## Co5CuGa4 in P4/mmm, (101) surface, 11.1 Å film
PBEsol results
electron work function: 4.2 eV

## Ta2AlC MAX phase(10-10) surface, 8.0 Å film
PBEsol results
electron work function: 4.3 eV

## Nb4Mo3Cr(110) surface in P4/mmm, #123, 11.2 Å film
rev-vdW-DF2 results
electron work function: 4.7 eV

## RuIrCuAl in P4mm, (110) surface, 4.0 Å film
LDA results
electron work function: 5.0 eV

## Nb4RhPt3(110) surface in P4/mmm, #123, 3.9 Å film
r²SCAN results
electron work function: 4.3 eV

## YAgSn, (10-10) film, about 8 Å thick, with Zn for the outermost Ag
PBEsol results
electron work function: 4.6 eV

## WSi2C3 in Imm2, (100) surface, 6.1 Å film
r²SCAN results
electron work function: 4.7 eV

## Fe2NiTe2, substitutional Ga impurity at the Fe site (Ga_Fe) in a sheet, 1 in 8
PBEsol results
remark: doubtful
electron work function: 4.1 eV

## Mg3Zn2 in Immm, (100) surface, 4.4 Å film
LDA results
electron work function: 4.0 eV

## Mo3MnAl2C2 in P3m1, (11-20) surface, 4.4 Å film
HISS results
remark: doubtful
electron work function: 4.0 eV

## ZrAgAl, (100)-oriented film, about 11 Å thick, with Pd for the outermost Ag
r²SCAN results
electron work function: 3.9 eV

## LaAgPb(11-20) surface in P63mc, #186, 9.7 Å film
HSE06 results
electron work function: 3.4 eV

## ScGeSe3 in Cmc21, #36, 2D sheet, 1 layer
HSEsol results
remark: doubtful
electron work function: 5.8 eV

## BaSrPd2P2(11-20) surface in P-3m1, #164, 6.2 Å film
WC results
electron work function: 2.7 eV

## Ni2ZrGe2(100) surface in P4/nmm, #129, 7.6 Å film
PBEsol results
electron work function: 4.2 eV

## InSnBi, (100)-oriented film, about 9 Å thick, with Hg for the outermost In
vdW-DF results
electron work function: 3.7 eV

## YPtSn(10-10) surface in P-62m, #189, 19.3 Å film
r²SCAN+SOC results
electron work function: 3.3 eV

## LaPdAuGe2, (100)-oriented film, about 9 Å thick (on the ordered crystal's own axes)
BLYP results
electron work function: 3.5 eV

## Ca3Mg4Sc(110) surface in P4/mmm, #123, 13.4 Å film
MS-B86bl results
electron work function: 3.1 eV

## CaRh2GaSi(100) surface in I4mm, #107, 6.2 Å film
HSE06 results
electron work function: 4.0 eV

## Mg2LaPd2(100) surface in I4/mmm, #139, 6.2 Å film
HSE06 results
electron work function: 3.6 eV

## AuCu2InSn4(10-10) surface in P-3m1, #164, 11.3 Å film
LDA results
electron work function: 4.2 eV

## TiV(001) surface in P4/nmm, #129, 6.4 Å film
LDA results
electron work function: 3.7 eV

## SrLa2 in P-3m1, (10-11) surface, 15.5 Å film
HSE06 results
electron work function: 2.6 eV